## Mg2(difluoroterephthalate)(difluoroterephthalate)(dabco)
The DFT code (rVV10) results
E_bind(CF₄): 26.5 kJ mol⁻¹
E_bind(CHF₃): 37.3 kJ mol⁻¹
maximum cavity diameter: 9.19 Å
maximum diameter of a sphere that can diffuse through: 7.5 Å